DFT results

When Zr2CaBaO6 (P4/mmm) (P4/mmm (form 2) before relaxation) is calculated with SevenNet-0 (machine-learned potential), the energy per atom referenced to form 1 in space group P4/mmm is -4.59 meV per atom.